First-principles data

Sn_In defect in a free-standing InSe monolayer by r2SCAN+rVV10 => favoured charge state q for EF in the middle of the gap 1 e